Computed values

Q: What does DFT-LDA give for the neutral Ga vacancy in rhombohedral ordered In₀.₇₅Ga₀.₂₅Se (R3m) (supercell size: 32 atoms) (remark: doubtful: the moment doesn't fit the electron count, so bands are partly filled on this k-mesh)?
A: The M_tot per cell is 0.587 μ_B and the highest spin magnetic moment among all atomic sites is 0.093 μ_B.

Task: estimate the DD-PBE0 result for a Cd-for-Cu substitution in orthorhombic cuprous chromite (Cmcm) (on 1 of 8 sublattice sites) (remark: doubtful).
Answer: M_tot per cell 0.500 μ_B and highest spin magnetic moment among all atomic sites 2.761 μ_B

Q: What does HISS give for the neutral O vacancy (site 1 of 3) in monoclinic KH₃Cu₂P₂O₈F₂ (C2/m) (supercell size: 36 atoms)?
A: The M_tot per cell is 2 μ_B and the highest spin magnetic moment among all atomic sites is 0.825 μ_B.

Task: estimate the GGA-PBEsol result for the neutral K vacancy in orthorhombic K₂LiAs (Cmcm) (supercell size: 32 atoms) (remark: doubtful: the moment doesn't fit the electron count, so bands are partly filled on this k-mesh).
Answer: M_tot per cell 0.752 μ_B and highest spin magnetic moment among all atomic sites 0.122 μ_B

Task: estimate the GGA-PBEsol result for the neutral Ba vacancy (site 2 of 2) in orthorhombic Ba₃Ti₂PbO₉ (Amm2) (supercell size: 30 atoms).
Answer: M_tot per cell 1.942 μ_B and highest spin magnetic moment among all atomic sites 0.262 μ_B

Q: What does r2SCAN meta-GGA give for Au substituting for Zn (site 2 of 3) in Cd3Zn3Se5Te (P3m1) (1 in 12) (remark: doubtful: the moment doesn't fit the electron count, so bands are partly filled on this k-mesh)?
A: The M_tot per cell is 0.540 μ_B and the highest spin magnetic moment among all atomic sites is 0.093 μ_B.

Task: estimate the GGA-PBEsol result for the neutral F vacancy (next to 2 Cu) in triclinic CuHgF₅ (P1̄) (supercell size: 28 atoms).
Answer: M_tot per cell 0.958 μ_B and highest spin magnetic moment among all atomic sites 0.921 μ_B

Task: estimate the optB88-vdW result for As substituting for Mg in wurtzite MgTe (P63mc) (1 in 18).
Answer: M_tot per cell 0.998 μ_B and highest spin magnetic moment among all atomic sites 0.302 μ_B